Computed values

monoclinic gallium aluminum oxide (Ga<sub>3</sub>AlO<sub>6</sub>) (Cm), uniaxial [001] strain of +3%
functional: DFT (PBEsol)
longest distance from Ga to its first shell of neighbours: 2.109 Å
mean transverse strain: -1.014 %

β-GaAlO3 (C2/m), +1.5% uniaxial strain along [010]
functional: DFT (PBE)
longest distance from Ga to its first shell of neighbours: 2.116 Å
mean transverse strain: -0.414 %

monoclinic In<sub>2</sub>Ga<sub>5</sub>As<sub>2</sub>Sb<sub>5</sub> (Cm), +1% biaxial strain parallel to (100)
functional: DFT (PBEsol)
longest distance from Ga to its first shell of neighbours: 2.686 Å
strain normal to the (100) plane: -0.646 %

monoclinic barium strontium gallium telluride (BaSrGa<sub>4</sub>Te<sub>8</sub>) (C2), uniaxial [001] strain of +1.5%
functional: DFT (PBEsol)
longest distance from Ga to its first shell of neighbours: 2.658 Å
mean transverse strain: -0.381 %

monoclinic yttrium gallium nitride (YGa<sub>2</sub>N<sub>3</sub>) (Cm), at 7.5 GPa
functional: DFT (PBEsol)
longest distance from Ga to its first shell of neighbours: 2.047 Å
change in volume: -4.955 %

orthorhombic gallium aluminum antimonide (Ga<sub>3</sub>AlSb<sub>4</sub>) (Amm2), uniaxial [010] strain of +1%
functional: DFT (LDA)
longest distance from Ga to its first shell of neighbours: 2.640 Å
mean transverse strain: -0.250 %

monoclinic scandium gallium aluminum oxide (ScGa<sub>2</sub>AlO<sub>6</sub>) (Cm), at 10 GPa
functional: DFT (PBE)
longest distance from Ga to its first shell of neighbours: 1.997 Å
change in volume: -6.263 %

monoclinic scandium gallium aluminum nitride (ScGaAl<sub>2</sub>N<sub>4</sub>) (Cm), +0.8% biaxial strain parallel to (010)
functional: DFT (PBE)
longest distance from Ga to its first shell of neighbours: 2.049 Å
strain normal to the (010) plane: -0.533 %

monoclinic gallium aluminum phosphide (GaAl<sub>2</sub>P<sub>3</sub>) (Cm), uniaxial [001] strain of +3%
functional: DFT (PBE)
longest distance from Ga to its first shell of neighbours: 2.441 Å
mean transverse strain: -0.508 %

orthorhombic scandium gallium aluminum nitride (ScGaAlN<sub>3</sub>) (Imm2)
functional: DFT (PBE)
longest distance from Ga to its first shell of neighbours: 2.212 Å

monoclinic InGaSeTe (Cm), -1.5% biaxial strain parallel to (100)
functional: DFT (PBEsol)
longest distance from Ga to its first shell of neighbours: 3.003 Å
strain normal to the (100) plane: 1.249 %

orthorhombic gallium aluminum phosphide (GaAl<sub>4</sub>P<sub>5</sub>) (Imm2), uniaxial [010] strain of -1%
functional: DFT (r2SCAN)
longest distance from Ga to its first shell of neighbours: 2.369 Å

orthorhombic Ga<sub>2</sub>PAs (Pmc2<sub>1</sub>), uniaxial [010] strain of +3.6%
functional: DFT (PBE)
longest distance from Ga to its first shell of neighbours: 2.531 Å
mean transverse strain: -0.685 %

monoclinic yttrium gallium aluminum nitride (YGaAl<sub>4</sub>N<sub>6</sub>) (Cm), +4.5% biaxial strain parallel to (100)
functional: DFT (PBEsol)
longest distance from Ga to its first shell of neighbours: 2.068 Å
strain normal to the (100) plane: -6.644 %

orthorhombic InGaAsSb (Pmm2), +2.4% biaxial strain parallel to (001)
functional: DFT (PBE)
longest distance from Ga to its first shell of neighbours: 2.703 Å
strain normal to the (001) plane: -2.303 %

orthorhombic InGa<sub>2</sub>N<sub>2</sub>Sb (Imm2), +2% biaxial strain parallel to (001)
functional: DFT (PBEsol)
longest distance from Ga to its first shell of neighbours: 1.936 Å
strain normal to the (001) plane: -1.603 %

monoclinic gallium aluminum nitride (GaAl<sub>3</sub>N<sub>4</sub>) (Cm), +1% biaxial strain parallel to (001)
functional: DFT (PBEsol)
longest distance from Ga to its first shell of neighbours: 1.961 Å
strain normal to the (001) plane: -0.717 %

orthorhombic scandium gallium nitride (Sc<sub>2</sub>GaN<sub>3</sub>) (Immm), uniaxial [100] strain of +3.6%
functional: DFT (PBEsol)
longest distance from Ga to its first shell of neighbours: 2.206 Å
mean transverse strain: -0.730 %

monoclinic gallium aluminum phosphide (GaAl<sub>6</sub>P<sub>7</sub>) (Cm), -1% biaxial strain parallel to (010)
functional: DFT (r2SCAN)
longest distance from Ga to its first shell of neighbours: 2.365 Å
strain normal to the (010) plane: 0.619 %

monoclinic cesium gallium telluride (CsGaTe<sub>2</sub>) (C2/c), -3% biaxial strain parallel to (010)
functional: DFT (PBEsol)
longest distance from Ga to its first shell of neighbours: 2.642 Å
strain normal to the (010) plane: 3.031 %

Mg14AlGa (Amm2)
functional: DFT (PBEsol)
longest distance from Ga to its first shell of neighbours: 3.175 Å

monoclinic iron gallium arsenide (Fe<sub>2</sub>GaAs) (P2<sub>1</sub>), +2% biaxial strain parallel to (001)
functional: DFT (LDA)
longest distance from Ga to its first shell of neighbours: 2.898 Å
strain normal to the (001) plane: -1.841 %

monoclinic manganese gallium aluminum boride (Mn<sub>4</sub>GaAlB<sub>4</sub>) (C2/m), +1.5% biaxial strain parallel to (010)
functional: DFT (PBE)
longest distance from Ga to its first shell of neighbours: 2.939 Å
strain normal to the (010) plane: -0.835 %

orthorhombic yttrium gallium oxide (Y<sub>3</sub>GaO<sub>6</sub>) (Cmc2<sub>1</sub>), uniaxial [001] strain of +0.5%
functional: DFT (PBEsol)
longest distance from Ga to its first shell of neighbours: 1.878 Å
mean transverse strain: -0.134 %